DFT results

VTiGe2Si2 [F222], +1.6% uniaxial deformation along [100], cell otherwise fixed; PET-OMAD-S (machine-learned potential); strain energy per atom: 3.116 meV atom⁻¹; longitudinal stress in uniaxial tension (+) or compression (−): 4.323 GPa
B2NP [P-6m2]; r2SCAN+D4; m_e*: 0.12 m_0
TiZr2HfO8 [P-42m]; DFT (PBEsol); computed band gap E_g: 3.39 eV
LaTiO2S [P4/mmm]; DFT (PBE); average DOS within approximately ±0.2 eV of the Fermi level: 0.397 states/eV per atom
PtTaS2Se2 [P-3m1], (0001) in-plane biaxial strain of +1%; PBE+D3(BJ); atomic volume: 19.9 A^3/atom
KLiSe [P4/nmm], +1.6% uniaxial strain along [100]; DFT (PBEsol); lowest optical phonon frequency at Γ (imaginary shown as negative): 90.48 1/cm; average electronic part of the relative permittivity: 4.119; mean long-wavelength refractive index: 2.030
SbBN2 [P3m1]; DFT (PBEsol); lowest optical phonon frequency at Γ (imaginary shown as negative): 162.4 1/cm
PbHgS2 [P3m1]; WC (remark: without LO-TO splitting); ω_max(Γ): 291 1/cm
Ti3ZrO8 [Cm], at a pressure of 20 GPa; DFT (PBEsol); computed direct band gap: 2.469 eV
In3Sc4N7 [Cm]; DFT (PBE) (remark: doubtful); harmonic average of the effective mass of holes over crystal directions: 0.495 m_0
LiYSi [P-62m], (0001) in-plane biaxial strain of -3.6%, no out-of-plane cell relaxation; PET-OMat-S (machine-learned potential); strain energy per atom: 22.55 meV atom⁻¹; ⟨σ_∥⟩ (tension positive): -5.350 GPa
MgCuO2 [P-6m2], +1% biaxial strain in the (0001) plane; PBEsol+U; computed band gap E_g: 0.00 eV